polar o-ZrO2 co-doped on the cation sublattice with Ba (6.25%) and W (6.25%) (no applied stress, one quasirandom Zr28Ba2W2O64 supercell, single-domain homogeneous reversal by way of the T phase (P4_2/nmc)) was studied in DFT (LDA) (remark: not checked against measurements; probably an upper bound; the tetragonal structure is distorted), where its polarization reversal barrier equals 10.7 meV per formula unit.

Within HSE06 on r²SCAN+rVV10 geometries, HfO2 in the polar orthorhombic (Pca2₁) phase with anion-site N (3.12%) and compensating vacancies on 1.56% of the O sites ((111) film, +2% biaxial strain, Hf32O61N2 supercell, uniform switching with O crossing the cation planes via Pbcm) (remark: not checked against measurements) is found to have a polarization reversal barrier of 208.5 meV per formula unit.

GaN (wurtzite), Sr content 25% and Zr content 25% of cation sites (zero stress, one Ga24Sr12Zr12N48 SQS supercell, best unconstrained minimum-energy path found for switching 48 f.u.) was studied in DFT (r2SCAN) (remark: not checked against measurements), where its polarization reversal barrier equals 23.2 meV per formula unit.

Within DFT (PBEsol), hexagonal wurtzite AlN containing yttrium on 16.7% of cation sites, arranged as whole columns along [0001] (unstressed, Al40Y8N48 simulation cell, collective (uniform) polarization switching through a layered hexagonal intermediate structure) (remark: not checked against measurements) is found to have a polarization reversal barrier of 252.4 meV per formula unit and a relative energy of the reversed state (initial state = 0, dopants not redistributed) of -0.1 meV per formula unit.

Within DFT (r2SCAN), polar orthorhombic (Pca21) Hf0.5Zr0.5O2 ((101) film at +1% biaxial strain, one quasi-random Hf16Zr16O64 cell, lowest unconstrained path found for polarization reversal in 32 formula units) (remark: not checked against measurements; its saddle is one of uniform reversal) is found to have a polarization reversal barrier of 54.3 meV per formula unit.

polar o-Hf0.5Zr0.5O2 with 12.5% of the cations replaced by Ti ((111) film, biaxial strain ε = -2%, one Hf14Zr14Ti4O64 quasirandom cell, lowest-lying unconstrained +P to −P path found, 32 f.u.) was studied in DFT (PBEsol) (remark: not checked against measurements), where its polarization reversal barrier equals 19.2 meV per formula unit.

polar orthorhombic (Pca21) HfO2 with Gd on 12.5% of the cation sites and compensating vacancies on 3.12% of the O sites ((001) film at 0% biaxial strain, one quasi-random Hf28Gd4O62 cell, uniform polarization reversal with oxygen crossing the cation planes, through Pbcm) was studied in DFT (LDA) (remark: not checked against measurements), where its polarization reversal barrier equals 176.8 meV per formula unit, its relative energy of the reversed state (initial state = 0, dopants not redistributed) equals 24.5 meV per formula unit and its switched charge density along c divided by two (Ps) equals 70.2 μC cm⁻².

ZnO (wurtzite), Ca content 8.33% of cation sites ((0001) film, +3% biaxial strain, Zn44Ca4O48 SQS cell, homogeneous polarization switching via the h-BN-like structure) was studied in DFT (r2SCAN) (remark: not checked against measurements), where its polarization reversal barrier equals 98.0 meV per formula unit, its relative energy of the reversed state (initial state = 0, dopants not redistributed) equals 0.0 meV per formula unit and its switched charge density along c divided by two (Ps) equals 66.5 μC cm⁻².

vacancy-compensated Y-doped Pca2₁ HfO2, Y on 6.25% of cation sites and vacancies on 1.56% of O sites (uniform cation-plane-crossing switching path through Pbcm (oxygen crosses), (111) film, ε_biax = +2%, one quasirandom Hf30Y2O63 cell) was studied in DFT (r2SCAN) (remark: not checked against measurements), where its polarization reversal barrier equals 186.4 meV per formula unit, its relative energy of the reversed state (initial state = 0, dopants not redistributed) equals -2.2 meV per formula unit and its switched charge density along c divided by two (Ps) equals 72.1 μC cm⁻².

vacancy-compensated Ca-doped Pca2₁ HfO2, Ca on 6.25% of cation sites and vacancies on 3.12% of O sites ((111) film, 0% biaxial strain, Hf30Ca2O62 SQS cell, homogeneous polarization switching with polar and spacer layers interchanged) was studied in HSE06 on r²SCAN+rVV10 geometries (remark: not checked against measurements), where its polarization reversal barrier equals 64.9 meV per formula unit.

Within DFT (r2SCAN), vacancy-compensated La-doped Pca2₁ ZrO2, La on 6.25% of cation sites and vacancies on 1.56% of O sites ((111) film, biaxial strain ε = +1%, one Zr30La2O63 quasirandom cell, lowest-lying unconstrained +P to −P path found, 32 f.u.) (remark: not checked against measurements) is found to have a polarization reversal barrier of 36.9 meV per formula unit.

Within DFT (r2SCAN), AlN (wurtzite), Zn content 16.7% and Zr content 16.7% of cation sites ((0001) film, biaxial strain ε = +3%, one Al32Zn8Zr8N48 quasirandom cell, lowest-lying unconstrained +P to −P path found, 48 f.u.) (remark: not checked against measurements) is found to have a polarization reversal barrier of 56.1 meV per formula unit.

Within HSE06 on r²SCAN+rVV10 geometries, polar o-phase ZrO2 (Pca2_1) doped with Sr on 3.12% of cation sites, with 1.56% of the O sites vacant for charge compensation and a further 3.12% vacant uncompensated (no applied stress, one quasirandom Zr31SrO61 supercell, single-domain homogeneous reversal by way of the T phase (P4_2/nmc)) (remark: not checked against measurements) is found to have a polarization reversal barrier of 37.1 meV per formula unit.

Within r²SCAN+rVV10, vacancy-compensated Sr-doped Pca2₁ HfO2, Sr on 6.25% of cation sites and vacancies on 3.12% of O sites (uniform cation-plane-crossing switching path through Pbcm (oxygen crosses), (111) film, ε_biax = -2%, one quasirandom Hf30Sr2O62 cell) (remark: not checked against measurements) is found to have a polarization reversal barrier of 129.3 meV per formula unit, a relative energy of the reversed state (initial state = 0, dopants not redistributed) of -0.7 meV per formula unit, a switched charge density along c divided by two (Ps) of 62.3 μC cm⁻² and a spontaneous polarization Ps perpendicular to the film plane of 37.1 μC cm⁻².

wurtzite AlN:Hf with 6.25% cation-site substitution and 2.08% of cation sites vacant for charge compensation ((0001) film, +3% biaxial strain, Al44Hf3N48 SQS cell, homogeneous polarization switching via the h-BN-like structure) was studied in HSE06 on r²SCAN+rVV10 geometries (remark: not checked against measurements), where its polarization reversal barrier equals 164.3 meV per formula unit.

Within DFT (LDA), vacancy-compensated Y-doped Pca2₁ HfO2, Y on 12.5% of cation sites and vacancies on 3.12% of O sites ((111) film, biaxial strain ε = -2%, one Hf28Y4O62 quasirandom cell, lowest-lying unconstrained +P to −P path found, 32 f.u.) (remark: not checked against measurements) is found to have a polarization reversal barrier of 54.7 meV per formula unit.

Within DFT (PBEsol), polar o-HfO2 co-doped on the cation sublattice with Sc (12.5%) and W (6.25%) (no applied stress, one quasirandom Hf26Sc4W2O64 supercell, single-domain homogeneous reversal by way of the T phase (P4_2/nmc)) (remark: not checked against measurements; the tetragonal structure is distorted) is found to have a polarization reversal barrier of 52.3 meV per formula unit, a relative energy of the reversed state (initial state = 0, dopants not redistributed) of 0.3 meV per formula unit and a switched charge density along c divided by two (Ps) of 51.8 μC cm⁻².

Within DFT (PBEsol), GaN (wurtzite), Li content 8.33% and P content 8.33% of cation sites (stress-free, single Ga40Li4P4N48 special quasirandom structure, collective polarization reversal through the hexagonal-BN-like intermediate) (remark: not checked against measurements) is found to have a polarization reversal barrier of 336.6 meV per formula unit, a relative energy of the reversed state (initial state = 0, dopants not redistributed) of 8.7 meV per formula unit and a switched charge density along c divided by two (Ps) of 136.0 μC cm⁻².

Within HSE06 on r²SCAN+rVV10 geometries, ZnO (wurtzite), Cd content 8.33% of cation sites ((0001) film, -1% biaxial strain, Zn44Cd4O48 SQS cell, homogeneous polarization switching via the h-BN-like structure) (remark: not checked against measurements) is found to have a polarization reversal barrier of 354.7 meV per formula unit.

Within r²SCAN+rVV10, polar o-HfO2 co-doped on the cation sublattice with Y (6.25%) and Nb (6.25%) ((001) film, biaxial strain ε = +2%, one Hf28Y2Nb2O64 quasirandom cell, lowest-lying unconstrained +P to −P path found, 32 f.u.) (remark: not checked against measurements; the path passes a structure below both polar states; its saddle is one of uniform reversal) is found to have a polarization reversal barrier of 11.5 meV per formula unit.

polar o-ZrO2 co-doped on the cation sublattice with Zn (6.25%) and Mo (6.25%) (no applied stress, one quasirandom Zr28Zn2Mo2O64 supercell, single-domain homogeneous reversal, Pbcm-mediated, O crossing from one side of the cation planes to the other) was studied in DFT (r2SCAN) (remark: not checked against measurements), where its polarization reversal barrier equals 120.5 meV per formula unit, its relative energy of the reversed state (initial state = 0, dopants not redistributed) equals 4.2 meV per formula unit and its switched charge density along c divided by two (Ps) equals 72.0 μC cm⁻².

AlN (wurtzite), Ca content 16.7% and Si content 16.7% of cation sites ((0001) film, 0% biaxial strain, Al32Ca8Si8N48 SQS cell, homogeneous polarization switching via the h-BN-like structure) was studied in DFT (LDA) (remark: not checked against measurements), where its polarization reversal barrier equals 445.4 meV per formula unit, its relative energy of the reversed state (initial state = 0, dopants not redistributed) equals -8.7 meV per formula unit and its switched charge density along c divided by two (Ps) equals 128.6 μC cm⁻².

polar orthorhombic (Pca21) Hf0.5Zr0.5O2 with Sn on 6.25% of the cation sites ((111) film at 0% biaxial strain, one quasi-random Hf15Zr15Sn2O64 cell, uniform polarization reversal with oxygen crossing the cation planes, through Pbcm) was studied in DFT (LDA) (remark: not checked against measurements), where its polarization reversal barrier equals 152.3 meV per formula unit, its relative energy of the reversed state (initial state = 0, dopants not redistributed) equals 0.5 meV per formula unit and its switched charge density along c divided by two (Ps) equals 68.0 μC cm⁻².

Within DFT (LDA), N/F anion-codoped Pca21 HfO2, N on 1.56% and F on 1.56% of the anion sublattice (mechanically free Hf32O62NF cell, single-domain switching, spacer layers turning polar and polar layers nonpolar) (remark: not checked against measurements; another path to the same state is lower) is found to have a polarization reversal barrier of 142.9 meV per formula unit.